DFT results

Ge3Cl4Br2 in P-3m1, #164, at the lattice parameters of Sn3Cl4Br2 | rev-vdW-DF2 | harmonic average of the effective mass of holes over crystal directions 1.877 m₀
CsLiZnTe2 in I-4m2, #119 | GGA-PBEsol | θD from the mean sound velocity 180.2 K
Sn6S5 in C2/m, #12, +1.6% uniaxial deformation along [001] | MVS | density of states within about 0.4 eV of the Fermi energy 0.267 states/eV per atom
LuAuAg in I4mm, #107 | TM | density of states within about 0.2 eV of the Fermi energy 0.332 states/eV per atom | average vF 6.714 10⁵ m/s
Ar in R-3m, #166, pressure: 2 GPa | HSE06+D3 | calculated band gap Eg 10.60 eV; vs lab value: Ar (solid, Fm-3m) at ambient pressure: band gap 13.85 eV (exciton series limit, solidified gas, electron energy loss)
Sc2CS in R-3m | PET-MAD-S 1.6 (machine-learned potential) | ΔEf -1.60 eV/atom
Ti2IrAl5 in C2/m, #12 | LAK | calculated band gap Eg 0.00 eV
Ga7P2Bi2Sb3 in R3m, #160 | WC | calculated band gap Eg 0.00 eV
C7H4I2O in P21 | HSE06+D3 | calculated smallest direct gap 3.195 eV
Zn2GeSiP4 in I-4, #82 | HSE (remark: doubtful: it includes the strain energy of another functional's geometry) | ΔEf -0.32 eV/atom
Ga4Al3In3P4Sb6 in Cm, #8 | HSEsol | calculated band gap Eg 0.57 eV
Ti3Ni5Al4 in Pmm2, #25 | r²SCAN (remark: doubtful: it includes the strain energy of another functional's geometry) | ΔEf -0.45 eV/atom